hexagonal diamond Sn [P63/mmc], -1.5% biaxial strain in the (0001) plane | HSE06 hybrid DFT | calculated band gap Eg: 0.00 eV; vs observed: unstrained Sn (α): band gap = 0.0 eV (0 K, direct)
magnesium silver boride MgAg3B [P63/mmc], on the lattice of MgRh3B | HSE06 hybrid DFT | calculated band gap Eg: 0.00 eV
ordered Cs0.5K1.5Se [P-4m2] | WC+SOC | calculated band gap Eg: 1.76 eV
MnSiAl [P42/mmc] | AM05 | calculated band gap Eg: 0.00 eV
RbCsP2F8 [C2] | PBE0 | calculated band gap Eg: 6.75 eV
lead silicide Pb3Si2 [R-3m], on the lattice of Sn3Si2 | HSEsol+SOC | calculated band gap Eg: 0.00 eV
V2Ni intermetallic [Fmmm], +2% biaxial strain in the (010) plane | DFT-LDA | calculated band gap Eg: 0.00 eV
cadmium mercury zinc selenide CdHgZn2Se4 [R3m] | HSE06 hybrid DFT | calculated band gap Eg: 1.00 eV
VRuCu2 intermetallic [P4/mmm] | DFT-LDA | calculated band gap Eg: 0.00 eV
InAlBi2 [P-4m2], on the lattice of InAlSb2 | PBEsol+D3(BJ)-ATM+SOC | calculated band gap Eg: 0.00 eV
ordered Hf0.5Ti1.5C [Pm] | r2SCAN meta-GGA | calculated band gap Eg: 0.00 eV
AgInS2 [P-4m2] | GW (G₀W₀@HSE06) | calculated band gap Eg: 1.56 eV; vs observed: AgInS2 (tetragonal chalcopyrite, I-42d): band gap = 1.87 eV